Task: estimate the SevenNet-0 (machine-learned potential) result for TaWTi intermetallic (Amm2, No. 38).
Answer: average volume per atom 16.9 Å3/atom

Q: What does GFN1-xTB (tight binding) give for TiB$_3$N$_4$ (Pm, No. 6)?
A: The average volume per atom is 7.2 Å3/atom.

Q: What does r2SCAN+rVV10 give for L12 NbRu3 (Pm-3m) (-1.6% biaxial strain in the (111) plane)?
A: The average volume per atom is 14.2 Å3/atom.

Task: estimate the PET-OMAD-S (machine-learned potential) result for the rubidium lithium copper bromide RbLiCu$_2$Br$_4$ (I222, No. 23).
Answer: average volume per atom 28.4 Å3/atom